Simulation summary

Calculations on the gas-phase reaction Pt(CO)3(PMe3) → Pt(CO)2(PMe3) + CO with r2SCAN-D4//PBE0-D3(BJ) (remark: not checked against measurements) yield a bond dissociation enthalpy (BDE) at 298 K of 89.3 kJ mol⁻¹.
With ωB97M-V//PBE0-D3(BJ), we obtain for the gas-phase reaction BiMe2(OMe) → BiMe2 + OMe (remark: not checked against measurements) a bond dissociation enthalpy (BDE) at 298 K of 243.9 kJ mol⁻¹, a ΔG$_r$ at 298 K and 1 bar of 195 kJ mol⁻¹, a ΔG$_r$ at 500 K and 1 bar of 161 kJ mol⁻¹ and a ΔG$_r$ at 700 K and 1 bar of 127 kJ mol⁻¹.
Calculations on the gas-phase reaction AlMe2(nBu) → AlMe2 + nBu with ωB97M(2)//PBE0-D3(BJ) (remark: not checked against measurements) yield a bond dissociation enthalpy (BDE) at 298 K of 335.1 kJ mol⁻¹.
Calculations on the gas-phase reaction PH2(NMe2) → PH2 + NMe2 with r2SCAN-D4//PBE0-D3(BJ) (remark: not checked against measurements) yield a bond dissociation enthalpy (BDE) at 298 K of 246.1 kJ mol⁻¹.